{"formula": "monoclinic HfO2", "case": "W-on-Hf substitution, q = +1, S = 1/2, approximately C1 symmetry", "xc": "DD-PBE0 on HSE06 geometries", "net unpaired spin on all hafnium atoms combined [electrons]": 0.03, "net unpaired spin on all oxygen atoms combined [electrons]": 0.21, "net unpaired spin on all tungsten atoms combined [electrons]": 0.76}